formula, symmetry, case, method, remark, result
Cu4Zn3, "R-3, rhombohedral", "Ga incorporated on the Zn sublattice (GaZn), 1/12 substitution", r²SCAN, -, density of states within about 0.4 eV of the Fermi energy 0.254 states/eV per atom
PtCu6Zn, "P-6m2, hexagonal", "Cd incorporated on the Cu sublattice (CdCu) (site 1 of 2), 1/18 substitution", PBEsol, -, density of states within about 0.4 eV of the Fermi energy 0.351 states/eV per atom
ZrNbN2, "P63mc, hexagonal", "Hf incorporated on the Zr sublattice (HfZr), 12.5% Hf doping", PBEsol, "doubtful: the cells may differ in a second way, such as a distortion that only some of them made, so their differences needn't come from the stated change", density of states within about 0.4 eV of the Fermi energy 0.388 states/eV per atom
ordered Hf0.5Zr0.5WC2, "C2/m, monoclinic", -, HSE06, -, density of states within about 0.4 eV of the Fermi energy 0.232 states/eV per atom
HfNb7C6Si2, "P3m1, trigonal", -, WC, -, density of states within about 0.4 eV of the Fermi energy 0.400 states/eV per atom
La2PtAuZn4, Amm2, "Ni substituting for Pt, 1 in 4", HSE06, -, density of states within about 0.4 eV of the Fermi energy 0.418 states/eV per atom
TaRe3S4Te4, "R3m, rhombohedral", "In incorporated on the Ta sublattice (InTa), 1/4 substitution", PBEsol, -, density of states within about 0.4 eV of the Fermi energy 0.398 states/eV per atom
Nb, "Fd-3m, cubic", -, optB88-vdW, -, density of states within about 0.4 eV of the Fermi energy 1.080 states/eV per atom
Mg5Y6Bi, "Immm, orthorhombic", -, TM, -, density of states within about 0.4 eV of the Fermi energy 0.815 states/eV per atom
Mg2Y3In, "P-3m1, trigonal", -, SOGGA, -, density of states within about 0.4 eV of the Fermi energy 0.873 states/eV per atom
TiTa2Mo, "Immm, orthorhombic", "Zr incorporated on the Ta sublattice (ZrTa), 1/18 substitution", SOGGA11, -, density of states within about 0.4 eV of the Fermi energy 1.182 states/eV per atom
RbAgBr3, "I4/m, tetragonal", -, r²SCAN, -, density of states within about 0.4 eV of the Fermi energy 0.236 states/eV per atom
ordered Ag3In0.5Al0.5, "R-3, rhombohedral", -, TM, -, density of states within about 0.4 eV of the Fermi energy 0.281 states/eV per atom
MgLaCoAl2, P4/mmm, "Ni substituting for Co, 1 in 8", r2SCAN+rVV10, -, density of states within about 0.4 eV of the Fermi energy 0.390 states/eV per atom
IrGaAl4, "Fddd, orthorhombic", -, r²SCAN, -, density of states within about 0.4 eV of the Fermi energy 0.300 states/eV per atom
ordered Zr0.5Hf0.5SiBi, "P4mm, tetragonal", -, PBEsol, -, density of states within about 0.4 eV of the Fermi energy 0.391 states/eV per atom
LaSn2Sb, "P4/mmm, tetragonal", -, r²SCAN, -, density of states within about 0.4 eV of the Fermi energy 0.564 states/eV per atom
LaAg2Si2, "I4/mmm, tetragonal", "Ga incorporated on the Si sublattice (GaSi), 1/10 substitution", HSE06, -, density of states within about 0.4 eV of the Fermi energy 0.236 states/eV per atom
V3Al, "P4/mmm, tetragonal", -, HSE06, -, density of states within about 0.4 eV of the Fermi energy 0.525 states/eV per atom
CaIn5O8, "F-43m, cubic", "Zn incorporated on the In sublattice (ZnIn) (4-fold site), 1/20 substitution", TM, "doubtful: the k-mesh, or the interpolation on it, may be too coarse", density of states within about 0.4 eV of the Fermi energy 0.081 states/eV per atom
CaLaPt4Sn2, "P-6m2, hexagonal", "Pb incorporated on the Sn sublattice (PbSn), 1/8 substitution", HSE06, -, density of states within about 0.4 eV of the Fermi energy 0.417 states/eV per atom
Co3Pd2CuSe8, "R3m, rhombohedral", "neutral Pd self-interstitial (Pd_i), 28-atom supercell", r²SCAN, -, density of states within about 0.4 eV of the Fermi energy 0.392 states/eV per atom
TaW2Mo8, "C2/m, monoclinic", -, LDA, -, density of states within about 0.4 eV of the Fermi energy 0.568 states/eV per atom
ordered VW0.5Mo0.5Si4, "P2/m, monoclinic", "Nb incorporated on the vanadium sublattice (Nb_V) (site 2 of 2), 1/4 substitution", HSE06, -, density of states within about 0.4 eV of the Fermi energy 0.253 states/eV per atom
Cr3Ni, "Pm-3n, cubic", -, MS0, -, density of states within about 0.4 eV of the Fermi energy 1.358 states/eV per atom
Y7Au2Te2, "Imm2, orthorhombic", "Al incorporated on the Au sublattice (AlAu), 1/6 substitution", SCAN+rVV10, -, density of states within about 0.4 eV of the Fermi energy 0.853 states/eV per atom
Hf2CrB6, P-31m, "Ta substituting for Hf, 1 in 6", optB86b-vdW, -, density of states within about 0.4 eV of the Fermi energy 0.278 states/eV per atom; spin polarization near the Fermi level 27.39 %; total spin magnetic moment of the cell 6.058 μB; maximum site-projected spin moment 1.949 μB
BaNiRuGe2, "I-4m2, tetragonal", -, r²SCAN, -, density of states within about 0.4 eV of the Fermi energy 0.348 states/eV per atom
La6CoZn2, P-62m, "Au substituting for Zn, 1 in 6", HSE06, -, density of states within about 0.4 eV of the Fermi energy 0.969 states/eV per atom
L12 Pt3Sn, Pm-3m, "Al substituting for Sn, 1 in 8", r²SCAN, -, density of states within about 0.4 eV of the Fermi energy 0.355 states/eV per atom
IrNi2, I4/mmm, "Pt substituting for Ir, 5.88% Pt", HISS, -, density of states within about 0.4 eV of the Fermi energy 0.747 states/eV per atom
TaNiGe, "Pnma, orthorhombic", -, r²SCAN, -, density of states within about 0.4 eV of the Fermi energy 0.525 states/eV per atom